Computed values

| crystal | space group | case | theory | remark | formation energy [eV] |
|---|---|---|---|---|---|
| lanthanum niobate | P2/c | neutral Cu interstitial, 24-atom cell, from the pure elements | AM05 | doubtful: it includes the strain energy of another functional's geometry | 3.51 |
| Sc<sub>2</sub>Rh<sub>5</sub>AlB<sub>2</sub> | P4/mbm | neutral Sc vacancy, 40-atom cell, from the pure elements | r2SCAN meta-GGA | - | 4.00 |